The magnesium-hafnium pair (Mg_{Zr}–Hf_{Zr}) in m-zirconium oxide (charge -1, spin 1/2, about C1 symmetry, nucleus: O with 1 Hf at 2.05 Å and 2 Zr at 2.08 to 2.21 Å, 2.68 Å from the atom with the most spin) was studied in DD-PBE0 on HSE06 geometries (remark: this charge is never the stable one; the sign means little, as η is near 1), where its C_Q(¹⁷O) equals -1.39 MHz.
Within r2SCAN on HSE06 geometries, Ti on Hf's site in HfO2 [Pca21] (charge -1, spin 1/2, about C1 symmetry, nucleus: O with 1 Ti at 2.12 Å and 3 Hf at 2.12 to 2.22 Å, 2.12 Å from the atom with the most spin) (remark: the electron may be partly the host's own) is found to have a C_Q(¹⁷O) of -1.26 MHz and a Voronoi spin population of the atom of 0.011 electrons.
A manganese atom occupying a hafnium lattice site in ordered Hf0.5Zr0.5O2 [#7] (polar orthorhombic phase, Hf and Zr in alternate (001) planes, charge -2, spin 5/2, about C1 symmetry, nucleus: O with 2 Zr at 2.07 to 2.20 Å, 1 Hf at 2.15 Å and 1 Mn at 2.34 Å, 2.34 Å from the atom with the most spin) was studied in r2SCAN on HSE06 geometries, where its C_Q(¹⁷O) equals -1.57 MHz and its Voronoi spin population of the atom equals 0.037 electrons.
Within r2SCAN on HSE06 geometries, the vacancy-zirconium pair (V_{O}–Zr_{La}) in hexagonal lanthanum(III) oxide (charge +2, spin 1/2, on the O site with 4 La at a mean 2.39 Å, about C3v symmetry, nucleus: O with 6 La at 2.63 to 2.80 Å, 2.63 Å from the atom with the most spin, mean of 3 alike) is found to have a C_Q(¹⁷O) of 0.45 MHz and a Voronoi spin population of the atom of 0.034 electrons.
Interstitial Ag in alpha-Al2O3 [R-3c] (charge 0, spin 1/2, about C3 symmetry, nucleus: O with 3 Al at 1.80 to 1.90 Å and 1 Ag at 2.22 Å, 2.46 Å from the atom with the most spin, mean of 3 alike) was studied in r2SCAN on HSE06 geometries (remark: this charge is never the stable one), where its C_Q(¹⁷O) equals 2.43 MHz and its Voronoi spin population of the atom equals 0.108 electrons.
The phosphorus-fluorine pair (P_{Si}–F_{O}) in zircon-type ZrSiO4 (charge +1, spin 1/2, about Cs symmetry, nucleus: O with 1 Si at 1.65 Å and 2 Zr at 2.18 to 2.25 Å, 2.57 Å from the atom with the most spin) was studied in r2SCAN on HSE06 geometries (remark: this charge is never the stable one), where its C_Q(¹⁷O) equals 2.83 MHz and its Voronoi spin population of the atom equals 0.066 electrons.
The magnesium-magnesium pair (Mg_{In}–Mg_{In}) in bixbyite indium sesquioxide (charge -1, spin 1/2, on the In site with 6 O at a mean 2.18 Å and the In site with 6 O at a mean 2.19 Å, about C1 symmetry, nucleus: O with 2 Mg at 2.10 to 2.26 Å and 1 In at 2.27 Å, with the most spin) was studied in r2SCAN on HSE06 geometries (remark: this charge is never the stable one), where its C_Q(¹⁷O) equals -13.2 MHz and its Voronoi spin population of the atom equals 0.733 electrons.
Within DFT-HSE06, Hf on Si's site next to Zr on Si's site in alpha-quartz SiO2 [P3221] (charge -1, spin 1/2, about C1 symmetry, nucleus: O with 1 Hf at 1.92 Å and 1 Zr at 1.98 Å, 1.98 Å from the atom with the most spin) (remark: a lower, rearranged state exists; the sign means little, as η is near 1) is found to have a C_Q(¹⁷O) of 1.31 MHz and a η_EFG of 0.93.
A vanadium atom occupying a titanium lattice site in anatase titanium(IV) oxide [#141] (charge -1, spin 1, about C2v symmetry, nucleus: O with 2 Ti at 1.88 to 1.95 Å and 1 V at 1.97 Å, 1.97 Å from the atom with the most spin, mean of 2 alike) was studied in PBEsol on HSE06 geometries (remark: the sign means little, as η is near 1), where its C_Q(¹⁷O) equals -1.49 MHz.
A mercury atom occupying a tin lattice site in rutile tin(IV) oxide (charge -1, spin 1/2, about C2h symmetry, nucleus: O with 3 Sn at 2.05 to 2.08 Å, 4.69 Å from the atom with the most spin, mean of 2 alike) was studied in r2SCAN on HSE06 geometries, where its C_Q(¹⁷O) equals 6.37 MHz and its Voronoi spin population of the atom equals 0.020 electrons.
Within r2SCAN on HSE06 geometries, the vacancy-lithium pair (V_{O}–Li_{Mg}) in magnesium monoxide (charge 0, spin 1/2, about C4v symmetry, nucleus: O with 5 Mg at 2.06 to 2.10 Å and 1 Li at 2.15 Å, 4.78 Å from the atom with the most spin, mean of 4 alike) is found to have a C_Q(¹⁷O) of -0.52 MHz and a Voronoi spin population of the atom of 0.015 electrons.
Within r2SCAN on HSE06 geometries, Fe on Ga's site next to Hf on Ga's site in β-Ga2O3 [C2/m] (charge +1, spin 5/2, on the Ga site with 6 O at a mean 2.00 Å and the Ga site with 6 O at a mean 2.00 Å, about C1 symmetry, nucleus: O with 3 Ga at 1.87 to 2.09 Å and 1 Fe at 2.05 Å, 2.05 Å from the atom with the most spin) is found to have a C_Q(¹⁷O) of -2.45 MHz and a Voronoi spin population of the atom of 0.101 electrons.
Within r2SCAN on HSE06 geometries, B on Si's site next to F on O's site in HfSiO4 [I41/amd] (charge +1, spin 1/2, about Cs symmetry, nucleus: O with 1 Si at 1.63 Å and 2 Hf at 2.09 to 2.34 Å, 2.85 Å from the atom with the most spin, mean of 2 alike) (remark: the sign means little, as η is near 1) is found to have a C_Q(¹⁷O) of 2.57 MHz.
Within r2SCAN on HSE06 geometries, N on O's site next to Si on Ge's site in rutile GeO2 [P42/mnm] (charge 0, spin 1/2, about C2v symmetry, nucleus: O with 3 Ge at 1.87 to 1.92 Å, 2.72 Å from the atom with the most spin, mean of 4 alike) is found to have a C_Q(¹⁷O) of 7.66 MHz and a Voronoi spin population of the atom of 0.018 electrons.
The silicon-aluminum pair (Si_{Y}–Al_{Y}) in C-type yttrium(III) oxide (charge 0, spin 1/2, on the Y site with 6 O at a mean 2.28 Å and the Y site with 6 O at a mean 2.28 Å, about C1 symmetry, nucleus: O with 4 Y at 2.22 to 2.30 Å, 4.18 Å from the atom with the most spin) was studied in PBEsol on HSE06 geometries (remark: this charge is never the stable one; the sign means little, as η is near 1), where its C_Q(¹⁷O) equals -0.73 MHz.
Within r2SCAN on HSE06 geometries, the phosphorus-aluminum pair (P_{Si}–Al_{Si}) in sinoite (disilicon dinitride oxide) (charge -1, spin 1/2, about C1 symmetry, nucleus: O with 1 P at 1.61 Å and 1 Al at 1.78 Å, 1.61 Å from the atom with the most spin) (remark: this charge is never the stable one) is found to have a C_Q(¹⁷O) of -4.64 MHz and a Voronoi spin population of the atom of 0.186 electrons.